Simulation summary

According to MS-PBEl, Ga7Bi3As2Sb2 (R3m) has a computed band gap of 0.00 eV.